{"compound": "Na3Fe2S4", "space_group": "Cm", "method": "r2SCAN+rVV10", "total magnetic moment per atom [μB per atom]": 0.00}
{"compound": "LaPd2Al3", "space_group": "P6/mmm", "method": "r²SCAN", "shear modulus [GPa]": 57, "Young's modulus [GPa]": 146}
{"compound": "Cs5GdTeSe3", "space_group": "Pmn2_1", "method": "PBE", "largest local moment [μ_B]": 6.93, "Js [T]": 0.15, "E(lowest non-FM order) − E(FM) [meV per magnetic atom]": 0.0}
{"compound": "ThTi2H6", "space_group": "R-3m", "method": "PBEsol", "mean atomic volume [Å3/atom]": 8.8}
{"compound": "LaHCl", "space_group": "R-3m", "method": "rev-vdW-DF2", "isolated-layer ionization energy IE (work function if metallic) [eV]": 3.77, "work function difference ΔΦ between the two faces of a free-standing layer [eV]": 0.00, "computed band gap shift of the free-standing single layer relative to the bulk [eV]": 0.00, "total magnetic moment per area of an isolated single layer [μB per nm²]": 0, "energy of exfoliation [meV/Å^2]": 12.7}
{"compound": "Fe3O5", "space_group": "C2/c", "method": "r2SCAN+U", "Js [T]": 0.00}
{"compound": "Ta2VPN", "space_group": "Cmcm", "method": "r²SCAN", "largest local moment [μ_B]": 0.80, "Js [T]": 0.00, "spin polarization ratio at the Fermi energy (absolute value) [%]": 0.0, "E(lowest non-FM order) − E(FM) [meV per magnetic atom]": -19.1}
{"compound": "KSi2N3", "space_group": "Cmc2_1", "method": "r²SCAN", "total magnetic moment per atom [μB per atom]": 0.00}
{"compound": "V3WMn8Al2Si2", "space_group": "P4/mmm", "method": "r²SCAN", "formation enthalpy [eV/atom]": -0.28}
{"compound": "ScMn6Ge4Sb2", "space_group": "P6/mmm", "method": "r²SCAN", "formation enthalpy [eV/atom]": -0.17}
{"compound": "LuNi2IrB2", "space_group": "Cmmm", "method": "r²SCAN", "mean atomic volume [Å3/atom]": 11.5}
{"compound": "Li2WSe4", "space_group": "I-42m", "method": "r²SCAN", "formation enthalpy [eV/atom]": -0.76}